Formula & Symmetry & Case & Method & Remark & Surface energy [J/m2] & expt. \\
\hline
Nb$_{5}$Se$_{2}$S$_{2}$(001) slab & C2/m, monoclinic & 20.8 Å thin film & GGA-PBEsol & - & 0.90 & - \\
TaNbC$_{2}$(11-20) slab & R-3m, rhombohedral & 9.4 Å thin film & PET-OMAD-S (machine-learned potential) & - & 3.32 & - \\
bcc vanadium(110) slab & - & 10.6 Å thin film & EAM (force field) & - & 2.12 & V (bcc, Im-3m): mean surface energy = 2.5 J/m² \\
Pb3SSeTe & Imm2 & (010) surface, 9.5 Å film & PET-OMat-S (machine-learned potential) & - & 0.17 & - \\
HfZrN$_{2}$(010) slab & C2/m, monoclinic & 8.1 Å thin film & PET-OMAD-S (machine-learned potential) & - & 2.81 & - \\
rock-salt silver chloride(001) slab & Fm-3m, cubic & 5.4 Å thin film & r²SCAN+rVV10 & doubtful: it includes the strain energy of another functional's geometry & 0.35 & - \\
CoCu$_{2}$(110) slab & I4/mmm, tetragonal & 3.5 Å thin film & r²SCAN & doubtful: it includes the strain energy of another functional's geometry & 1.93 & - \\
InGaTe$_{2}$(11-20) slab & R-3m, rhombohedral & 4.2 Å thin film & GGA-PBE & doubtful: it includes the strain energy of another functional's geometry & 0.03 & - \\
zinc-blende FeN & F-43m & (110) surface, 16.2 Å film & GGA-PBEsol & doubtful & 1.67 & - \\
Te & P3121 & (0001) surface, 10.0 Å film & PET-OMat-S (machine-learned potential) & - & 0.32 & - \\
Ti$_{2}$GaSeS$_{2}$(100) slab & C2, monoclinic & 10.6 Å thin film & GGA-PBEsol & - & 0.49 & - \\
CaZn3O4 & Amm2 & (010) surface, 11.8 Å film & rSCAN & doubtful: it includes the strain energy of another functional's geometry & 0.87 & - \\
NiCu$_{5}$(001) slab & P2/m, monoclinic & 12.5 Å thin film & GGA-PBE & - & 1.33 & - \\
In$_{3}$Ga$_{2}$AlP$_{6}$(100) slab & C2, monoclinic & 6.0 Å thin film & SevenNet-l3i5 (machine-learned potential) & - & 0.66 & - \\
Li$_{2}$O (lithium oxide) & Fm-3m, cubic & (111) surface plane, 7.9 Å thin film & rigid-ion Morse (force field) & - & 0.65 & - \\
ferroelectric orthorhombic hafnium oxide(100) slab & - & 10.4 Å thin film & WC & doubtful: it includes the strain energy of another functional's geometry & 1.67 & - \\
Au (gold) & Im-3m, cubic & (111) surface plane, 13.1 Å thin film & EAM (force field) & - & 0.99 & Au (Fm-3m): mean surface energy = 1.35 J/m² \\
HfNF(001) slab & P-1, triclinic & 10.6 Å thin film & PET-MAD-S 1.6 (machine-learned potential) & - & 1.49 & - \\
alpha-quartz GeO2 & P3221 & (0001) surface, 7.6 Å film & GGA-PBEsol & - & 0.85 & - \\
ZrTiO$_{4}$ (zirconium titanate) & C2/m, monoclinic & (100) surface plane, 5.1 Å thin film & rigid-ion Morse (force field) & - & 1.63 & - \\
PtNiSi2 & Pmc21 & (010) surface, 17.2 Å film & GGA-PBE & doubtful: it includes the strain energy of another functional's geometry & 2.08 & - \\
L12 MnNi3 & Pm-3m & (111) surface, 8.1 Å film & MEAM (force field) & - & 1.56 & - \\
HfTiO$_{4}$ (hafnium titanate) & P2$_{1}$/m, monoclinic & (010) surface plane, 3.6 Å thin film & GGA-PBE & - & 0.43 & - \\
FeB-type titanium monosilicide(100) slab & Pnma, orthorhombic & 12.9 Å thin film & BLYP & - & 1.83 & - \\